Compound; Symmetry; System; Functional; Coefficient of linear thermal expansion (CLTE) at 300 K from MD simulations using a DFT-corrected machine-learning potential [10⁻⁶/K]
Na2LaAg(BO3)2; P21/c; temperature: 800; PET-MAD corrected by r2SCAN, by classical dynamics at 300 K; 18.8
orthorhombic HgCa2AsP; Cmc2_1; temperature: 800; PET-MAD corrected by r2SCAN+rVV10, by classical dynamics at 300 K; 18.5